First-principles data

- SiHCl3 adsorption complex on OH-covered amorphous Al2O3, with 7.2 OH groups/nm², coverage 0.90 per nm², reacted: split into SiOH2Cl2 (with OH from the surface, unbound) and Cl (on Al), 1 Si-Cl bond opened: HSE06-D3//r2SCAN+rVV10 (remark: not checked against measurements; one small patch, and a learned potential made the glass; the surface is metastable, as it has a lower form; other products may be lower) E_ads for reactive adsorption from the gas phase (negative if exothermic) -1.55 eV
- adsorbed ZnCl2 on a bare β-Ga2O3 (010) surface, coverage 0.73 per nm², reacted: split into ZnCl (on Ga and O) and Cl (on Ga), 1 Zn-Cl bond opened: ωB97M-V//r2SCAN+rVV10 (remark: not checked against measurements; the surface is metastable, as it has a lower form; other products may be lower) E_ads for reactive adsorption from the gas phase (negative if exothermic) -3.28 eV
- AlEt3 adsorbed on Si0.5Ge0.5(100)-(2×1), with one H on each dimer atom, coverage 0.82 per nm², reacted: split into AlC4H10 (on Ge) and C2H5 (on Si), 1 Al-C bond opened: ωB97M-V//r2SCAN+rVV10 (remark: not checked against measurements; one random arrangement of the alloy; counts from the monomer, though the vapour can be largely dimers; other products may be lower) E_ads for reactive adsorption from the gas phase (negative if exothermic) -1.09 eV
- acetylacetone (enol) adsorbed on α-cristobalite SiO2(101) with 4.9 Si-CH3 per nm², coverage 0.61 per nm², reacted: C6H11O2 (with CH3 from the surface, on Si), 1 O-H bond opened and 1 O-H bond formed: r2SCAN+rVV10 (remark: not checked against measurements; other products may be lower) E_ads for reactive adsorption from the gas phase (negative if exothermic) -0.83 eV
- ZnEt2 adsorbed on chlorinated rutile TiO2(110), with 2.6 terminal Cl and 2.6 bridging Cl per nm², coverage 0.87 per nm², reacted: split into Zn (on Cl and O) and C4H10 (unbound), 2 Zn-C bonds opened and 1 C-C bond formed: rev-vdW-DF2//r2SCAN+rVV10 (remark: not checked against measurements; electrons probably enter the slab's conduction band, so it's sensitive to the cell and method; depends on the slab's thickness; other products may be lower) E_ads for reactive adsorption from the gas phase (negative if exothermic) -2.62 eV
- SiF4 adsorbate on the clean (110) face of rutile-structured SnO2, coverage 0.78 per nm², reacted: split into SiF3 (on O and Sn) and F (on Sn), 1 Si-F bond opened: HSE06-D3//r2SCAN+rVV10 (remark: not checked against measurements; depends on the slab's thickness; other products may be lower) E_ads for reactive adsorption from the gas phase (negative if exothermic) -2.16 eV
- SiMe3Cl adsorbed on W(110), with half a layer of O in threefold hollows (2×1), coverage 0.88 per nm², reacted: split into SiC3H9 (on O) and Cl (on W), 1 Si-Cl bond opened: vdW-DF2 (remark: not checked against measurements; other products may be lower) E_ads for reactive adsorption from the gas phase (negative if exothermic) -1.18 eV
- CF2 adsorption complex on clean Mo(110), coverage 0.89 per nm², reacted: split into CF (on Mo) and F (on Mo), 1 C-F bond opened: r2SCAN+rVV10 (remark: this method missed its lab check; other products may be lower) E_ads for reactive adsorption from the gas phase (negative if exothermic) -5.26 eV
- Si(100)-(2×1) with one H on each dimer atom and adsorbed CF2, coverage 0.85 per nm², reacted: CHF2 (with H from the surface, on Si): rev-vdW-DF2//r2SCAN+rVV10 (remark: not checked against measurements; other products may be lower) E_ads for reactive adsorption from the gas phase (negative if exothermic) -2.62 eV
- B2H6 adsorbed on bare bixbyite In2O3(111), coverage 0.56 per nm², reacted: split into 2 × BH2 (on O) and H2 (unbound), 4 B-H bonds opened and 1 H-H bond formed: r2SCAN+rVV10 (remark: not checked against measurements; electrons probably enter the slab's conduction band, so it's sensitive to the cell and method; other products may be lower) E_ads for reactive adsorption from the gas phase (negative if exothermic) -2.01 eV
- hexafluoroacetylacetone (enol) adsorbed on bare monoclinic ZrO2(-111), coverage 0.75 per nm², reacted: split into C5HO2F6 (on Zr) and H (on O), 1 O-H bond opened: HSE06-D3//r2SCAN+rVV10 (remark: not checked against measurements; other products may be lower) E_ads for reactive adsorption from the gas phase (negative if exothermic) -2.67 eV
- BCl3 adsorbed on bare AlN(10-10), coverage 1.08 per nm², reacted: split into BCl2 (on Al and N) and Cl (on Al), 1 B-Cl bond opened: RPBE-D3//r2SCAN+rVV10 (remark: not checked against measurements; other products may be lower) E_ads for reactive adsorption from the gas phase (negative if exothermic) -3.58 eV